crystal & system & method & remark & ¹⁷O NMR quadrupolar coupling parameter C_Q [MHz] \\
\hline
low-density non-crystalline InGaZnO$_{4}$ (mass density 4.75 g/cm³) & O atom (bonded to 2 In and 1 Ga; 3.25 Å from the defect) at an O vacancy (charge 0; the missing O was bonded to 1 In and 2 Zn; nearest metals In at 2.0 Å, Zn at 2.2 Å, Zn at 2.6 Å, Ga at 3.1 Å and Ga at 3.3 Å) & LAK on r2SCAN geometries & such values missed their lab check; a learned potential made the glass; includes a lasting rearrangement of the glass; the sign means little, as η is near 1 & 3.27 \\